With r²SCAN, we obtain for Ti4ZnAlO2 in P-6m2 an ε$_2$ at 3 eV excluding the intraband (Drude) term of 10 and an ε$_2$ at 5 eV excluding the intraband (Drude) term of 9.1.
Calculations on Co$_4$LaBaAs$_4$ in P4/mmm, No. 123 with r²SCAN yield an electronic density of states at the Fermi level N(E$_F$) of 0.55 per eV per atom.
Calculations on Ga$_2$Rh$_2$Mg$_3$ in R$\bar{3}$m, No. 166 with r²SCAN yield a ρλ product along the least favorable axis of 23.4 ×10⁻¹⁶ Ω m².
With r²SCAN, we obtain for ZnAuPt in P2/m, No. 10 a ρλ product along the least favorable axis of 17.2 ×10⁻¹⁶ Ω m².